First-principles data

According to r2SCAN+rVV10, BaLaTe4 (space group C2/m, No. 12) has a shear modulus of 19 GPa and a Young's modulus of 48 GPa.
According to the Bethe-Salpeter equation (on r2SCAN's bands), Sn2(BF4)F3 (space group Pnma, No. 62) (gap: HSE06) has a binding energy of the lowest singlet exciton by the Bethe-Salpeter equation of 1.067 eV, a separation of the lowest singlet from the first that isn't dark of 0.000 meV and a height of the lowest singlet exciton above the lowest triplet of 1416.3 meV.
At the r²SCAN level, Co2PdNb4S12 (space group C2/m, No. 12) shows a barrier to sliding of 2.20 meV/Å² and a barrier to sliding, at the harder gap if there are two of 2.20 meV/Å².
At the r²SCAN level, Ir2NbAl (space group P4/mmm, No. 123) shows a volume of 14.6 Å³ per atom.
At the r²SCAN level, Mg2RhIn5 (space group P4/mmm, No. 123) shows a volume of 22.4 Å³ per atom.
At the r²SCAN level, Mn4Ni8Ga3Ge (space group R-3m, No. 166) shows a density of 8.39 g/cm³, an energy above competing phases of 13 meV/atom, a cohesive energy of 4.27 eV/atom and a states at Fermi level of 0.64 per eV per atom.
According to r2SCAN+U, Mg2CoV2O8 (space group Cmce, No. 64) (remark: the magnetic order is undecided) has a magnetic moment of 0.23 μB per atom.
According to r²SCAN, Sr7Al12ReO24Se2 (space group R3m, No. 160) has a formation energy of -3.04 eV per atom.
According to r²SCAN, the (011) DyRhO3 surface (space group Pnma, No. 62) (remark: may be polar) has a surface energy of 2.15 J/m².
According to r2SCAN+rVV10, K2CaPbO4 (space group P2/c) has a magnetic moment of 0.00 μB per atom.
At the r²SCAN level, Ac6PuO12 (space group R-3, No. 148) shows a formation energy of -3.52 eV per atom.
According to r2SCAN+rVV10, Cu2ZnSiTe2Se2 (space group C2, No. 5) has a formation energy of -0.32 eV per atom.
At the r²SCAN level, CdAl4As4S (space group R3m) shows a formation energy of -0.68 eV per atom.
At the r2SCANh level, HgZnS2 (space group R3m, No. 160) shows a theoretical least direct gap of 1.36 eV, a theoretical band gap with spin-orbit coupling of 1.36 eV, a density of 6.08 g/cm³ and an energy above competing phases of 49 meV/atom.
At the the study of doping limits (r2SCAN, against HSE06's band edges) level, wolframite-type GaTaO4 (space group P2/c) shows a n-type doping limit below the conduction-band bottom of 0.59 eV and a p-type doping limit above the valence-band top of 2.18 eV.
According to r²SCAN, the (041) La2Cu2Ga surface (space group Cmmm, No. 65) has a surface energy of 0.80 J/m².
At the r²SCAN level, Pd4Cu5 (space group Immm, No. 71) shows a magnetic moment of 0.00 μB per atom.
At the r2SCAN+rVV10 level, LuPt2Cu3 (space group P6/mmm, No. 191) shows a shear modulus of 66 GPa and a Young's modulus of 175 GPa.
According to a search for surface states (r2SCAN+rVV10), BaGe2P2 (space group P42mc, No. 105) (remark: may differ on a face or cut of like energy) has a theoretical reach of empty surface states into the gap of 0.25 eV, a theoretical reach of filled surface states into the gap of 0.00 eV and a theoretical part of the gap that surface states fill of 0.25 eV.
According to r²SCAN, Ti5P3 (space group Pnma, No. 62) has a magnetic moment of 0.00 μB per atom.
According to r2SCAN+rVV10, Cu4S3I (space group Pmn21, No. 31) has a theoretical band gap of 0.00 eV.
At the r2SCAN+rVV10 level, Ag2PbTe3 (space group Immm, No. 71) shows a magnetic moment of 0.00 μB per atom.
At the r2SCAN+rVV10 level, PbNb12Se16 (space group P-1, No. 2) shows an elongation of the equilibrium shape of 1.29, a flatness of the equilibrium shape of 1.04, a share of the equilibrium shape on its main form of face of 17 %, a mean surface energy of the equilibrium shape of 0.96 J/m², a formation energy of a 5 nm particle of -0.821 eV per atom and a sphericity of the equilibrium shape of 0.93.
According to r²SCAN, shandite-type Ni3In2Se2 has a density of 7.80 g/cm³, an energy above competing phases of 27 meV/atom, a cohesive energy of 3.76 eV/atom and a states at Fermi level of 0.53 per eV per atom.